First-principles data

CaThRh4 (F-43m) / r²SCAN / surface energy of the lowest termination of the easiest face 1.21 J/m² / work function of the lowest termination of the easiest face 2.52 eV
NaTlS3 (Cm) / HSE06 with spin-orbit coupling / excess of the least direct gap over the band gap by HSE06 with spin-orbit coupling 0.13 eV / narrowing of HSE06's band gap by spin-orbit coupling 0.21 eV
cubic calcium metatantalate / HSE06 with spin-orbit coupling where it matters, over all directions / mean electron effective mass 0.57 m_e
Cd3Zn2TeSe4 (Imm2) / G0W0 with spin-orbit coupling / computed band gap 1.49 eV